Calculated properties

Crystal, Space group, System, Method, Density of states within about 0.4 eV of the Fermi energy [states/eV per atom]
Ti4N2PSb, P-6m2, -, optB88-vdW, 0.551
tetragonal Mg-Ag-Cu compound MgAgCu, #129, "Au_Cu defect, 1 in 8", DFT (PBEsol), 0.308
AuCuInSn3, P3m1, -, DFT-LDA, 0.396
SrNiCuZn, R3m, "Pt substituting for Ni, 1 in 8", r2SCAN meta-GGA, 0.462
monoclinic calcium gold silicide (Ca4Au5Si3), #8, "Sn_Si defect (site 3 of 3), 1 in 9", DFT (PBEsol), 0.341
tetragonal Co-Sn compound CoSn2, #140, "As_Co defect, 1 in 8", r2SCAN meta-GGA, 0.537
SrAg9Zn3, P-1, "neutral Ag vacancy (12-fold site), 26-atom cell", HSEsol, 0.301
cubic V-Pd-Al compound V6PdAl, #200, -, vdW-DF2, 1.373